Simulation summary

## gaseous GaH2(NEtMe)⁻, doublet, anion of: (ethylmethylamido)dihydridogallium
ωB97X-D3(BJ) results
remark: the ion is at best metastable
Hirshfeld charge on the Ga atom: -0.11 e
Hirshfeld charge on each lone H on the central Ga: -0.21 e
Hirshfeld charge on the ethylmethylamido ligand: -0.46 e
Hirshfeld spin population on the Ga atom: 0.75
Hirshfeld spin population on each lone H on the central Ga: 0.06
Hirshfeld spin population on the ethylmethylamido ligand: 0.13

## gaseous Ga(EtCp)Me⁻, singlet, rearranged, anion of: (ethylcyclopentadienyl)(methyl)gallium
ωB97X-D3(BJ) results
Hirshfeld charge on the Ga atom: 0.03 e

## gaseous Ga(OiPr), name: isopropoxogallium
ωB97X-D3(BJ) results
Hirshfeld charge on the Ga atom: 0.28 e
Hirshfeld charge on the isopropoxo ligand: -0.28 e

## gaseous GaH3(PH3)⁺, doublet, in loosely held pieces, cation of: trihydrido(phosphine)gallium
ωB97X-D3(BJ) results
Hirshfeld charge on the Ga atom: 0.46 e
Hirshfeld spin population on the Ga atom: 0.71

## gaseous GaMe2(CF3), name: dimethyl(trifluoromethyl)gallium
ωB97X-D3(BJ) results
Hirshfeld charge on the Ga atom: 0.53 e
Hirshfeld charge on each methyl ligand: -0.13 e
Hirshfeld charge on the trifluoromethyl ligand: -0.27 e

## gaseous Ga(EtCp)Me2⁺, doublet, rearranged, cation of: (ethylcyclopentadienyl)dimethylgallium
ωB97X-D3(BJ) results
Hirshfeld charge on the Ga atom: 0.57 e
Hirshfeld spin population on the Ga atom: 0.02

## gaseous GaMe(NHMe), name: methyl(methylamido)gallium
ωB97X-D3(BJ) results
Hirshfeld charge on the Ga atom: 0.33 e
Hirshfeld charge on the methyl ligand: -0.15 e
Hirshfeld charge on the methylamido ligand: -0.18 e
Hirshfeld spin population on the Ga atom: 0.76
Hirshfeld spin population on the methyl ligand: 0.17
Hirshfeld spin population on the methylamido ligand: 0.08

## gaseous GaI3, name: gallium triiodide
ωB97X-D3(BJ) results
Hirshfeld charge on the Ga atom: 0.32 e
Hirshfeld charge on each I atom: -0.11 e

## gaseous Ga(C5Me5)Me2, name: dimethyl(pentamethylcyclopentadienyl)gallium
ωB97X-D3(BJ) results
Hirshfeld charge on the Ga atom: 0.47 e
Hirshfeld charge on the pentamethylcyclopentadienyl ligand: -0.13 e
least positive Hirshfeld charge on one methyl ligand: -0.17 e
most positive Hirshfeld charge on one methyl ligand: -0.16 e

## gaseous Ga(OMe)2⁺, singlet, cation of: dimethoxogallium
ωB97X-D3(BJ) results
Hirshfeld charge on the Ga atom: 1.03 e
Hirshfeld charge on each methoxo ligand: -0.02 e

## gaseous GaClBr, name: bromochlorogallium
ωB97X-D3(BJ) results
Hirshfeld charge on the Ga atom: 0.39 e
Hirshfeld charge on the Cl atom: -0.21 e
Hirshfeld charge on the Br atom: -0.17 e
Hirshfeld spin population on the Ga atom: 0.67
Hirshfeld spin population on the Cl atom: 0.14
Hirshfeld spin population on the Br atom: 0.18

## gaseous GaMeCl⁺, singlet, cation of: chloro(methyl)gallium
ωB97X-D3(BJ) results
Hirshfeld charge on the Ga atom: 0.86 e
Hirshfeld charge on the methyl ligand: 0.14 e
Hirshfeld charge on the Cl atom: 0.00 e

## gaseous GaH(NMe2)⁺, singlet, cation of: (dimethylamido)hydridogallium
ωB97X-D3(BJ) results
Hirshfeld charge on the Ga atom: 0.86 e
Hirshfeld charge on the lone H on the central Ga: 0.01 e
Hirshfeld charge on the dimethylamido ligand: 0.12 e

## gaseous GaMe2(SH), name: dimethyl(sulfanyl)gallium
ωB97X-D3(BJ) results
Hirshfeld charge on the Ga atom: 0.48 e
Hirshfeld charge on each methyl ligand: -0.15 e
Hirshfeld charge on the sulfanyl ligand: -0.18 e

## gaseous GaMe(NH2)⁺, singlet, cation of: amido(methyl)gallium
ωB97X-D3(BJ) results
Hirshfeld charge on the Ga atom: 0.89 e
Hirshfeld charge on the methyl ligand: 0.10 e
Hirshfeld charge on the amido ligand: 0.01 e

## gaseous GaHMe⁻, singlet, anion of: hydrido(methyl)gallium
ωB97X-D3(BJ) results
Hirshfeld charge on the Ga atom: -0.32 e
Hirshfeld charge on the lone H on the central Ga: -0.27 e
Hirshfeld charge on the methyl ligand: -0.41 e

## gaseous GaCl(OiPr)⁻, singlet, anion of: chloro(isopropoxo)gallium
ωB97X-D3(BJ) results
Hirshfeld charge on the Ga atom: -0.04 e
Hirshfeld charge on the Cl atom: -0.47 e
Hirshfeld charge on the isopropoxo ligand: -0.49 e

## gaseous GaMe2(NH2)⁻, doublet, anion of: amidodimethylgallium
ωB97X-D3(BJ) results
remark: the ion is at best metastable
Hirshfeld charge on the Ga atom: 0.02 e
Hirshfeld charge on each methyl ligand: -0.34 e
Hirshfeld charge on the amido ligand: -0.35 e
Hirshfeld spin population on the Ga atom: 0.70
Hirshfeld spin population on each methyl ligand: 0.1
Hirshfeld spin population on the amido ligand: 0.09

## gaseous GaFBr2, name: dibromofluorogallium
ωB97X-D3(BJ) results
Hirshfeld charge on the Ga atom: 0.55 e
Hirshfeld charge on the F atom: -0.29 e
Hirshfeld charge on each Br atom: -0.13 e

## gaseous GaF(OH), name: fluoro(hydroxo)gallium
ωB97X-D3(BJ) results
Hirshfeld charge on the Ga atom: 0.52 e
Hirshfeld charge on the F atom: -0.31 e
Hirshfeld charge on the hydroxo ligand: -0.21 e
Hirshfeld spin population on the Ga atom: 0.74
Hirshfeld spin population on the F atom: 0.09
Hirshfeld spin population on the hydroxo ligand: 0.17

## gaseous GaH(PH3)⁻, doublet, anion of: hydrido(phosphine)gallium
ωB97X-D3(BJ) results
Hirshfeld charge on the Ga atom: -0.60 e
Hirshfeld charge on the lone H on the central Ga: -0.26 e
Hirshfeld charge on the phosphine ligand: -0.14 e
Hirshfeld spin population on the Ga atom: 0.70
Hirshfeld spin population on the lone H on the central Ga: 0.03
Hirshfeld spin population on the phosphine ligand: 0.27

## gaseous GaBr3(SMe2)⁺, doublet, cation of: tribromo(dimethyl sulfide)gallium
ωB97X-D3(BJ) results
Hirshfeld charge on the Ga atom: 0.36 e
least positive Hirshfeld charge on one Br atom: -0.08 e
most positive Hirshfeld charge on one Br atom: 0.08 e
Hirshfeld charge on the dimethyl sulfide ligand: 0.54 e
Hirshfeld spin population on the Ga atom: 0.01
lowest Hirshfeld spin population on one Br atom: 0.00

## gaseous GaH3(NHMe2)⁺, doublet, in loosely held pieces, cation of: (dimethylamine)trihydridogallium
ωB97X-D3(BJ) results
Hirshfeld charge on the Ga atom: 0.38 e
Hirshfeld spin population on the Ga atom: 0.77

## gaseous Ga(CF3)2⁻, singlet, anion of: bis(trifluoromethyl)gallium
ωB97X-D3(BJ) results
Hirshfeld charge on the Ga atom: -0.08 e
Hirshfeld charge on each trifluoromethyl ligand: -0.46 e

## gaseous Ga(NEt2)3⁺, doublet, cation of: tris(diethylamido)gallium
ωB97X-D3(BJ) results
Hirshfeld charge on the Ga atom: 0.56 e
least positive Hirshfeld charge on one diethylamido ligand: -0.03 e
most positive Hirshfeld charge on one diethylamido ligand: 0.49 e
Hirshfeld spin population on the Ga atom: 0.02
lowest Hirshfeld spin population on one diethylamido ligand: 0.01
highest Hirshfeld spin population on one diethylamido ligand: 0.95

## gaseous GaF3⁻, doublet, anion of: gallium trifluoride
ωB97X-D3(BJ) results
Hirshfeld charge on the Ga atom: 0.24 e
Hirshfeld charge on each F atom: -0.41 e
Hirshfeld spin population on the Ga atom: 0.79
Hirshfeld spin population on each F atom: 0.07

## gaseous GaCl3(AsH3)⁺, doublet, in loosely held pieces, cation of: (arsine)trichlorogallium
ωB97X-D3(BJ) results
remark: DFT may falsely share the charge between the ion's pieces
Hirshfeld charge on the Ga atom: 0.58 e
least positive Hirshfeld charge on one Cl atom: -0.11 e
most positive Hirshfeld charge on one Cl atom: -0.05 e
Hirshfeld spin population on the Ga atom: 0.01
lowest Hirshfeld spin population on one Cl atom: 0.00
highest Hirshfeld spin population on one Cl atom: 0.20

## gaseous Ga(EtCp)Me⁺, singlet, cation of: (ethylcyclopentadienyl)(methyl)gallium
ωB97X-D3(BJ) results
Hirshfeld charge on the Ga atom: 0.59 e
Hirshfeld charge on the ethylcyclopentadienyl ligand: 0.37 e
Hirshfeld charge on the methyl ligand: 0.04 e

## gaseous GaH(PH3), name: hydrido(phosphine)gallium
ωB97X-D3(BJ) results
Hirshfeld charge on the Ga atom: 0.06 e
Hirshfeld charge on the lone H on the central Ga: -0.20 e
Hirshfeld charge on the phosphine ligand: 0.14 e

## gaseous GaEtCl⁻, singlet, anion of: chloro(ethyl)gallium
ωB97X-D3(BJ) results
Hirshfeld charge on the Ga atom: -0.11 e
Hirshfeld charge on the ethyl ligand: -0.40 e
Hirshfeld charge on the Cl atom: -0.48 e

## gaseous GaF2⁺, singlet, cation of: gallium difluoride
ωB97X-D3(BJ) results
Hirshfeld charge on the Ga atom: 1.28 e
Hirshfeld charge on each F atom: -0.14 e

## gaseous GaH2I⁺, doublet, cation of: dihydridoiodogallium
ωB97X-D3(BJ) results
Hirshfeld charge on the Ga atom: 0.60 e
Hirshfeld charge on each H atom: -0.04 e
Hirshfeld charge on the I atom: 0.47 e
Hirshfeld spin population on the Ga atom: 0.02
Hirshfeld spin population on each H atom: 0.01
Hirshfeld spin population on the I atom: 0.95